Computed values

## Li₂MgHfO₄ in P2/c
an optimally tuned hybrid (PBE-based) results
optimally tuned αSR: 30.9 %
spread Ω of the Wannier function used in the optimal tuning: 0.97 Å²

## Rb2Sc2Te3S in R3m
r²SCAN+rVV10 results
E_form: -1.6 eV/atom

## BaTbMgFeO₅ in P4mm
HSE06 hybrid DFT results
remark: 4f moments left out
total magnetic moment per atom: 0.0 μB/atom

## Ba₃GaN₃(100) surface in P2₁/c
the study of adsorption in HSE06+D4 (starting from r²SCAN+rVV10's structures) results
HSE06-D4 Ead of O: 0.31 eV
HSE06-D4 Ead of S: -2.33 eV
difference in adsorption energies ΔE_ads(O) − ΔE_ads(S) from D4-corrected HSE06: 2.65 eV

## KBaCdPTe in Cmc2₁
r²SCAN+rVV10 results
mean atomic volume: 34 Å3/atom

## CdTeI₆ in R3
r²SCAN+rVV10 results
E_form: -0.3 eV/atom

## Sr3Mg2As2Se2 in R-3m
r²SCAN+rVV10 results
theoretical density: 4.19 g/cm³
formation energy with respect to competing phases: 0 meV atom⁻¹
crystal binding energy relative to isolated atoms: 4.04 eV/atom

## Mn₂CrSbO₆ in P-1
r²SCAN+U results
E_form: -2.0 eV/atom

## Ca3SbN in P63/mmc
HSE06 hybrid DFT results
theoretical Eg: 1.7 eV

## Na₁₀YSb₉Te₂₀ in C2/c
r²SCAN+rVV10 results
G: 21 GPa
Young's modulus: 52 GPa

## TlAuSe in Cmcm, (101) surface
r2SCAN meta-GGA results
remark: perhaps lowered by a distortion
surface energy per unit area: 0.2 J/m²

## W₃NiGa₂C(110) surface in Fd-3m, spin polarisation off
r2SCAN meta-GGA results
surface energy per unit area: 2.3 J/m²

## GdMg7Hg24PTe31 in R3m
r²SCAN+rVV10 results
compression modulus: 42 GPa

## Ta₃Co₂Pd₂ in I4/mmm
r2SCAN meta-GGA results
G: 71 GPa
Young's modulus: 193 GPa

## Ca₇Bi₂S₁₀ in P1, neutral sulfur vacancy
r2SCAN meta-GGA results
total magnetic moment difference (cell with one vacancy minus perfect cell): 0.00 Bohr magnetons

## OsIrSiP7 in Pc, (101) surface
r2SCAN meta-GGA results
remark: may be polar
surface energy per unit area: 1.4 J/m²